CaMg₂Sb₂ (P-3m1, No. 164), carriers: electrons by a thermal average over PBEsol's bands (fitted to HSE06's) -> conduction-band conductivity mass m*σ based on HSE06 band energies 0.303 m₀
2H-LiNbS₂, carriers: electrons by a thermal average over PBEsol's bands (fitted to HSE06's) -> conduction-band conductivity mass m*σ based on HSE06 band energies 0.569 m₀